Calculated properties

1. bare W(100) surface, one impact of a neutral 25 eV He atom, incident along the normal, on a line that passes 1.21 Å from W at the top and 1.58 Å from W at the top, slab at 0 K, at the moment of the greatest force on the projectile: r2SCAN+rVV10 on r2SCAN geometries (remark: not checked against measurements; one trajectory, not a mean) potential energy change ΔE_pot from the resting slab and far-off projectile 21.20 eV
2. dimerized Si(100) (2×1) with a single Br chemisorbed on every dimer atom, one impact of a neutral 35 eV Ar atom, incident along the normal, aimed at a point 0.1 Å from the highest atom, which is Br, on a line that passes 0.10 Å from Br 2.1 Å above the top and 0.70 Å from Si at the top, slab at 0 K, at the moment of the greatest force on the projectile: RPBE on r2SCAN geometries (remark: not checked against measurements; one trajectory, not a mean) potential energy change ΔE_pot from the resting slab and far-off projectile 24.63 eV
3. amorphous SiO2 with 4.1 Si-CH3 per nm², one impact of a neutral 15 eV Ar atom, incident along the normal, on a line that passes 0.98 Å from H 1.2 Å above the top and 1.54 Å from H 1.4 Å above the top, slab at 0 K, at the moment of the greatest force on the projectile: RPBE on r2SCAN geometries (remark: not checked against measurements; one trajectory, not a mean; a learned potential made the glass) potential energy change ΔE_pot from the resting slab and far-off projectile 6.03 eV